First-principles data

HSE06 run on In3SeCl7 (space group P3m1) finished: theoretical energy gap = 3.70 eV
HSE06 run on TlBiCuCl6 (space group C2) finished: theoretical energy gap = 2.19 eV
HSE06 run on BiFeO3 (space group R-3) finished: theoretical energy gap = 3.19 eV
r2SCAN+rVV10 run on C14H16Cu2I2N2S (space group P-1) finished: theoretical energy gap = 1.44 eV
HSE06 run on CsBa2IO6 (space group R-3) finished: theoretical energy gap = 4.50 eV
HSE06 run on K2FeCl2F2 (space group C2/m) finished: theoretical energy gap = 4.25 eV
HSE06 run on NbHS2 (space group R3m) finished: theoretical energy gap = 2.39 eV
HSE06 run on SnGeF6 (space group C2/m) finished: theoretical energy gap = 5.60 eV
HSE06 run on C4H5N (space group Pnma) finished: theoretical energy gap = 5.19 eV
HSE06 run on ZnScNpO6 (space group P-31c) finished: theoretical energy gap = 2.69 eV
r2SCAN run on YSnO2N (space group P6_3cm) finished: theoretical energy gap = 2.29 eV
r2SCAN run on ZrPd4Sn (space group Cmmm) finished: theoretical energy gap = 0.00 eV
HSE06 run on C6H14ClNO5 (space group P2_1) finished: theoretical energy gap = 7.40 eV
HSE06 run on LiBa2PtO6 (space group Fm-3m) finished: theoretical energy gap = 0.74 eV
r2SCAN run on Ag2PdF4 (space group P2_1/c) finished: theoretical energy gap = 1.31 eV
HSE06 run on Rb2Nb(IO3)6 (space group R-3) finished: theoretical energy gap = 1.51 eV